[transition-state theory on optB88-vdW//r²SCAN+rVV10] amorphous SiO2 with 4.1 OH per nm², bis(cyclopentadienyl)cobalt adsorbed, 1.45 nm² cell (remark: not checked against measurements; one patch of a glass that a learned potential made; the slab has a lower form): E_a(molecular desorption, 250 °C) in the Arrhenius rate law = 0.96 eV, lg(k_des/s⁻¹), molecular desorption, T = 150 °C = 5.6, lg(k_des/s⁻¹), molecular desorption, T = 250 °C = 7.8, lg(k_des/s⁻¹), molecular desorption, T = 350 °C = 9.3, lg(k_des/s⁻¹), molecular desorption, T = 450 °C = 10.3